{"formula": "amorphous phase of InGaZnO₄ (270 K/ps quench)", "case": "O atom (bonded to 1 In and 2 Ga; to 1 In, 2 Ga and 1 Zn without the defect; 3.42 Å from the defect) at an O vacancy holding one H (charge +1; as H on metal; the missing O was bonded to 1 In, 1 Ga and 2 Zn; nearest metals Ga at 1.9 Å, In at 2.2 Å, Zn at 2.3 Å, Zn at 2.5 Å and Zn at 3.6 Å)", "xc": "LAK on r2SCAN geometries", "remark": "such values missed their lab check; a learned potential made the glass; includes a lasting rearrangement of the glass", "C_Q (e²qQ/h) of ¹⁷O [MHz]": 4.54}